DFT results

Formula; Space group; Theory; Result; experimental value
MgO; Fm-3m, No. 225; QSGW; calculated electronic band gap 8.99 eV; band gap 7.8 eV (magnesia)
Sn2ScY; Pm, No. 6; MS-B86bl; near-Fermi-level density of states (DOS, window half-width ≈ 0.4 eV) 0.567 states/eV per atom; -